Calculated properties

formula, space group, case, method, remark, result
ZrN, "Fm-3m, #225", "In in solid solution, rich limits from the elemental reference phases or the onset of spontaneous vacancy formation, neglecting secondary compound phases", PBEsol on r2SCAN geometries, not checked against measurements, "equilibrium activation energy for diffusion by the interstitial mechanism, relative to its most stable site (Zr-rich limit) 10.10 eV; equilibrium activation energy for diffusion by the interstitial mechanism, relative to its most stable site (N-rich limit) 13.07 eV"
adsorbed Re 3-mer on clean rutile-type TiO2(110), -, "putative global minimum, unreacted with the surface", r2SCAN+rVV10, this method missed its lab check; rests on an intact structure that is metastable against reacting with the surface; depends on the slab's thickness, "E_b = [n E_adatom/slab − E_cluster/slab − (n − 1) E_slab]/n 1.96 eV; adatom detachment energy (one atom, final state an isolated adatom) 2.72 eV"
"GaN:F (P63mc, [F] = 2.7×10²¹ cm⁻³, 6.25% of N sites)", -, "neutral dopant array, unrelaxed cell (undoped r2SCAN lattice), site symmetry m, SOC off", r2SCAN meta-GGA, "not checked against measurements; another form is close in energy, and other methods may prefer it; one dopant per cell can't show mixed charge states", no. of free carriers per dopant (host conduction or valence band) 0.00
"thermal ALD of RuAl on Al-terminated RuAl(100) from Ru(acac)2(CO)2, then Al(CH3)3", -, "doses: 10 Pa for 2 s then 100 Pa for 10 s, with 5 s purges, acac: acetylacetonate", a mean-field microkinetic model on rev-vdW-DF2 (worse than guessing on published processes), "this model missed its lab check; the precursor already loosens a ligand as it lands; the model has no sink for the precursor's carbon, so any that stays limits growth; saturation is unsure, as dense layers rebuild the surface; the cycles deposit an excess of the co-reactant's metal, with solid Al2O3 favoured; the co-reactant alone keeps depositing its own metal; not yet steady", net areal density of Ru atoms added per cycle at 400 °C 0.034 atoms/nm²